First-principles data

Crystal	Symmetry	Functional	Result
Ta2V4Si3C3	C2/c	r²SCAN	ω_p 3.22 eV; root-mean-square Fermi velocity 2.98 ×10⁵ m/s; electrical resistivity times electron MFP 15.2 ×10⁻¹⁶ Ω m²; ω_p,min 2.41 eV; highest plasma frequency ω_p in any direction 3.59 eV; product of bulk resistivity and mean free path (ρ_0λ) along the optimal axis 12.7 ×10⁻¹⁶ Ω m²
MnCo2NiN	P4/mmm	r²SCAN	ω_p 3.41 eV; root-mean-square Fermi velocity 2.90 ×10⁵ m/s; electrical resistivity times electron MFP 14.4 ×10⁻¹⁶ Ω m²; ω_p,min 3.08 eV; highest plasma frequency ω_p in any direction 3.98 eV; product of bulk resistivity and mean free path (ρ_0λ) along the optimal axis 11.1 ×10⁻¹⁶ Ω m²
Co2Ir	C2/m	r²SCAN	ω_p 4.53 eV; root-mean-square Fermi velocity 3.85 ×10⁵ m/s; electrical resistivity times electron MFP 10.8 ×10⁻¹⁶ Ω m²; ω_p,min 3.64 eV; highest plasma frequency ω_p in any direction 5.61 eV; product of bulk resistivity and mean free path (ρ_0λ) along the optimal axis 6.97 ×10⁻¹⁶ Ω m²
Mg2MoRh3	P4/mmm	r²SCAN	ω_p 5.85 eV; root-mean-square Fermi velocity 5.38 ×10⁵ m/s; electrical resistivity times electron MFP 8.26 ×10⁻¹⁶ Ω m²; ω_p,min 5.40 eV; highest plasma frequency ω_p in any direction 6.06 eV; product of bulk resistivity and mean free path (ρ_0λ) along the optimal axis 7.74 ×10⁻¹⁶ Ω m²
RhAg2Ga8	C2/m	r²SCAN	ω_p 5.07 eV; root-mean-square Fermi velocity 8.00 ×10⁵ m/s; electrical resistivity times electron MFP 16.4 ×10⁻¹⁶ Ω m²; ω_p,min 4.03 eV; highest plasma frequency ω_p in any direction 6.08 eV; product of bulk resistivity and mean free path (ρ_0λ) along the optimal axis 11.9 ×10⁻¹⁶ Ω m²
Ca2PtSi2	P4/mbm	r²SCAN	ω_p 2.70 eV; root-mean-square Fermi velocity 3.93 ×10⁵ m/s; electrical resistivity times electron MFP 32.1 ×10⁻¹⁶ Ω m²; ω_p,min 1.76 eV; highest plasma frequency ω_p in any direction 3.07 eV; product of bulk resistivity and mean free path (ρ_0λ) along the optimal axis 26.3 ×10⁻¹⁶ Ω m²
FeIrS4	P2_1/c	r²SCAN	ω_p 2.28 eV; root-mean-square Fermi velocity 2.33 ×10⁵ m/s; electrical resistivity times electron MFP 24.4 ×10⁻¹⁶ Ω m²; ω_p,min 2.07 eV; highest plasma frequency ω_p in any direction 2.43 eV; product of bulk resistivity and mean free path (ρ_0λ) along the optimal axis 22.5 ×10⁻¹⁶ Ω m²
La2Pd6Ge3	P-62m	r²SCAN	ω_p 3.19 eV; root-mean-square Fermi velocity 3.38 ×10⁵ m/s; electrical resistivity times electron MFP 20.3 ×10⁻¹⁶ Ω m²; ω_p,min 3.18 eV; highest plasma frequency ω_p in any direction 3.21 eV; product of bulk resistivity and mean free path (ρ_0λ) along the optimal axis 17.1 ×10⁻¹⁶ Ω m²
EuMgGa3	I-4m2	r²SCAN	ω_p 3.90 eV; root-mean-square Fermi velocity 6.25 ×10⁵ m/s; electrical resistivity times electron MFP 22.0 ×10⁻¹⁶ Ω m²; ω_p,min 2.92 eV; highest plasma frequency ω_p in any direction 4.30 eV; product of bulk resistivity and mean free path (ρ_0λ) along the optimal axis 18.6 ×10⁻¹⁶ Ω m²
ZrTi5	Cmmm	r²SCAN	ω_p 3.92 eV; root-mean-square Fermi velocity 2.86 ×10⁵ m/s; electrical resistivity times electron MFP 9.66 ×10⁻¹⁶ Ω m²; ω_p,min 3.65 eV; highest plasma frequency ω_p in any direction 4.04 eV; product of bulk resistivity and mean free path (ρ_0λ) along the optimal axis 8.75 ×10⁻¹⁶ Ω m²
Na3Pd3In2	P-62m	r²SCAN	ω_p 4.55 eV; root-mean-square Fermi velocity 6.31 ×10⁵ m/s; electrical resistivity times electron MFP 16.5 ×10⁻¹⁶ Ω m²; ω_p,min 4.12 eV; highest plasma frequency ω_p in any direction 5.30 eV; product of bulk resistivity and mean free path (ρ_0λ) along the optimal axis 11.3 ×10⁻¹⁶ Ω m²
Mg2Ru5AlB2	P4/mbm	r²SCAN	ω_p 4.77 eV; root-mean-square Fermi velocity 4.05 ×10⁵ m/s; electrical resistivity times electron MFP 10.4 ×10⁻¹⁶ Ω m²; ω_p,min 3.34 eV; highest plasma frequency ω_p in any direction 6.78 eV; product of bulk resistivity and mean free path (ρ_0λ) along the optimal axis 5.31 ×10⁻¹⁶ Ω m²
Zr5CrSb2	I4/mcm	r²SCAN	ω_p 2.21 eV; root-mean-square Fermi velocity 2.31 ×10⁵ m/s; electrical resistivity times electron MFP 25.8 ×10⁻¹⁶ Ω m²; ω_p,min 1.63 eV; highest plasma frequency ω_p in any direction 3.05 eV; product of bulk resistivity and mean free path (ρ_0λ) along the optimal axis 14.9 ×10⁻¹⁶ Ω m²
RhAgZn6	Pmm2	r²SCAN	ω_p 6.28 eV; root-mean-square Fermi velocity 8.69 ×10⁵ m/s; electrical resistivity times electron MFP 11.4 ×10⁻¹⁶ Ω m²; ω_p,min 4.99 eV; highest plasma frequency ω_p in any direction 7.81 eV; product of bulk resistivity and mean free path (ρ_0λ) along the optimal axis 7.87 ×10⁻¹⁶ Ω m²
LaYMgZn	F-43m	r²SCAN	ω_p 3.01 eV; root-mean-square Fermi velocity 2.85 ×10⁵ m/s; electrical resistivity times electron MFP 16.8 ×10⁻¹⁶ Ω m²
Ca3EuPt2Si6	P6/mmm	r²SCAN	ω_p 2.42 eV; root-mean-square Fermi velocity 4.33 ×10⁵ m/s; electrical resistivity times electron MFP 39.4 ×10⁻¹⁶ Ω m²; ω_p,min 2.35 eV; highest plasma frequency ω_p in any direction 2.45 eV; product of bulk resistivity and mean free path (ρ_0λ) along the optimal axis 34.8 ×10⁻¹⁶ Ω m²
Y2Ag3SnSe6	C2/m	r²SCAN	ω_p 1.84 eV; root-mean-square Fermi velocity 4.01 ×10⁵ m/s; electrical resistivity times electron MFP 61.4 ×10⁻¹⁶ Ω m²; ω_p,min 1.31 eV; highest plasma frequency ω_p in any direction 2.07 eV; product of bulk resistivity and mean free path (ρ_0λ) along the optimal axis 48.9 ×10⁻¹⁶ Ω m²
CuNiPtS4	Imma	r²SCAN	ω_p 1.80 eV; root-mean-square Fermi velocity 2.92 ×10⁵ m/s; electrical resistivity times electron MFP 47.2 ×10⁻¹⁶ Ω m²; ω_p,min 1.55 eV; highest plasma frequency ω_p in any direction 2.04 eV; product of bulk resistivity and mean free path (ρ_0λ) along the optimal axis 37.9 ×10⁻¹⁶ Ω m²
FePd2Se6	C2/m	r²SCAN+rVV10	ω_p 1.67 eV; root-mean-square Fermi velocity 2.95 ×10⁵ m/s; electrical resistivity times electron MFP 55.9 ×10⁻¹⁶ Ω m²; ω_p,min 1.52 eV; highest plasma frequency ω_p in any direction 1.88 eV; product of bulk resistivity and mean free path (ρ_0λ) along the optimal axis 47.0 ×10⁻¹⁶ Ω m²
Ni3Ge2	Pmma	r²SCAN	ω_p 4.07 eV; root-mean-square Fermi velocity 3.91 ×10⁵ m/s; electrical resistivity times electron MFP 13.1 ×10⁻¹⁶ Ω m²; ω_p,min 2.82 eV; highest plasma frequency ω_p in any direction 5.16 eV; product of bulk resistivity and mean free path (ρ_0λ) along the optimal axis 9.07 ×10⁻¹⁶ Ω m²
Sc3CBi	Pm-3m	r²SCAN	ω_p 4.16 eV; root-mean-square Fermi velocity 4.44 ×10⁵ m/s; electrical resistivity times electron MFP 13.0 ×10⁻¹⁶ Ω m²
Ba2Au7Al12	P-6	r²SCAN	ω_p 3.47 eV; root-mean-square Fermi velocity 5.26 ×10⁵ m/s; electrical resistivity times electron MFP 23.3 ×10⁻¹⁶ Ω m²; ω_p,min 2.59 eV; highest plasma frequency ω_p in any direction 4.76 eV; product of bulk resistivity and mean free path (ρ_0λ) along the optimal axis 12.6 ×10⁻¹⁶ Ω m²
La2Si	Pnma	r²SCAN	ω_p 1.66 eV; root-mean-square Fermi velocity 2.49 ×10⁵ m/s; electrical resistivity times electron MFP 47.9 ×10⁻¹⁶ Ω m²; ω_p,min 1.51 eV; highest plasma frequency ω_p in any direction 1.89 eV; product of bulk resistivity and mean free path (ρ_0λ) along the optimal axis 36.8 ×10⁻¹⁶ Ω m²
CrPd6Au	P4/mmm	r²SCAN	ω_p 3.58 eV; root-mean-square Fermi velocity 2.60 ×10⁵ m/s; electrical resistivity times electron MFP 11.9 ×10⁻¹⁶ Ω m²; ω_p,min 2.72 eV; highest plasma frequency ω_p in any direction 3.94 eV; product of bulk resistivity and mean free path (ρ_0λ) along the optimal axis 10.6 ×10⁻¹⁶ Ω m²